DFT results

* Zr3Fe in Cmcm, No. 63, (100) slab, 6.5 Å thick layer: HSE06 calculated energy gap 0.00 eV
* Sr6PtBi2 in P-62m: HSE06 calculated energy gap 0.00 eV
* Nb2Rh in I4/mcm, No. 140, (101) slab, 4.0 Å thick layer: HSE06 calculated energy gap 0.00 eV
* Bi2InS4Cl in C2/m, No. 12, (010) slab, 9.7 Å thick layer: PBEsol calculated energy gap 1.31 eV
* La2Ti2O7 in C2/m, (110) surface, 5.8 Å film: HISS calculated energy gap 5.78 eV; vs experiment: bulk La2Ti2O7 (monoclinic perovskite, P21): band gap = 3.8 eV
* Rb2MnI6 in Fm-3m, No. 225, (111) slab, 12.8 Å thick layer: HSE06 calculated energy gap 0.19 eV
* ZnHg3SSeTe2 in Fmm2, No. 42: HSE06 calculated energy gap 0.42 eV
* K2CdGeSe4 in I-42m, (100) surface, 7.9 Å film: HSE06 calculated energy gap 3.22 eV
* TiTaGe in I4/mmm, No. 139, (001) slab, 14.1 Å thick layer: PBEsol calculated energy gap 0.00 eV
* Ni6Ge2Si in P-62m, No. 189, (10-10) slab, 11.1 Å thick layer: HSE12s calculated energy gap 0.00 eV
* Ba4PtP, (001)-oriented slab, roughly 10 angstroms thick, using the ordered phase's crystallographic axes, outermost platinum atoms replaced by palladium: HSEsol calculated energy gap 0.00 eV
* IrSn4, (100)-oriented slab, with a thickness of about 13 Å: PBEsol calculated energy gap 0.00 eV
* MgCuAs in P3m1, No. 156, (11-20) slab, 4.1 Å thick layer: HSE12s calculated energy gap 1.27 eV
* Rb2SiH5F in I4mm, No. 107, (100) slab, 11.4 Å thick layer: HSE06 calculated energy gap 3.64 eV
* SrRh2SiAs in I4mm, No. 107: HSE06 calculated energy gap 0.00 eV
* Hf2CN4 in P-3m1, No. 164, (10-11) slab, 11.3 Å thick layer: HISS+SOC calculated energy gap 4.33 eV